Calculated properties

With evGW@r²SCAN, we obtain for molybdenum trioxide (Cmcm, orthorhombic) ([100] axis strained uniaxially by -2%) a theoretical band gap of 0.98 eV. When unstrained MoO3 (α, orthorhombic) is measured, the band gap is 3.0 eV (bulk, approximate value).